First-principles data

Formula & Space group & Case & Method & Remark & Result \\
\hline
monoclinic HfO2 & P21/c & Mg on Hf's site next to Zr on Hf's site, charge 0 & r2SCAN & - & net atomic charge from Bader analysis for one O atom 1.2 Å from the center of the defect -1.32 e; net atomic charge from Bader analysis for one O atom 1.5 Å from the center of the defect -0.77 e; net atomic charge from Bader analysis for one O atom 2.1 Å from the center of the defect -0.74 e; net atomic charge from Bader analysis for one O atom 2.4 Å from the center of the defect -1.30 e; net atomic charge from Bader analysis for one O atom 2.6 Å from the center of the defect -1.37 e; net atomic charge from Bader analysis for one O atom 2.8 Å from the center of the defect -1.34 e \\
($\bar{1}$11)-oriented monoclinic ZrO$_{2}$ after surface hydroxylation (4.5 × 10¹⁴ OH/cm² in bridging sites) & - & O atom (bonded to C, and to Zr of the surface) of intact adsorbed dicobalt hexacarbonyl tert-butylacetylene, coverage 0.75 per nm² & r2SCAN on r2SCAN+rVV10 geometries & at best metastable, as a reacted form is lower; less sure, as electrons probably drifted into a level that the hole pulls down & O Bader charge (core-hole state, incl. hole charge) -0.73 e; Bader electrons gained by the adsorbate upon core-hole creation (overestimates the charge transfer) 0.09 \\